Simulation summary

According to r²SCAN, Ga2CoGd [Cmmm] has an average Bader charge of Gd of 1.56 e, an average Bader charge of Co of -0.63 e and an average Bader charge of Ga of -0.47 e.